Calculated properties

Calculations on tetragonal ordered GaP₀.₈Sb₀.₂ (space group #119) (fixed Ga₅As₄Sb cell) with DFT (r2SCAN) yield a mean NN distance of 2.478 Å and a P-site bond length averaged over the 4 nearest neighbours of 2.460 Å.